Calculated properties

PBEsol predicts that monoclinic WTi₃Si₂Ge₂ [Pm, #6] has an electronic DOS in a window of about ±0.2 eV centered on the Fermi energy of 0.523 states/eV per atom.

PBE gives Cu3HgC [Pm-3m] (+1.2% biaxial strain in the (001) plane) (remark: doubtful) an electronic DOS in a window of about ±0.2 eV centered on the Fermi energy of 0.318 states/eV per atom.